DFT results

Compound; Space group; Theory; Density of states within about 0.4 eV of the Fermi energy [states/eV per atom]; DOS spin polarization near EF [%]; Maximum local spin moment [μ_B]
Fe3N2; Pnma; HSE06; 0.301; -18.10; 3.286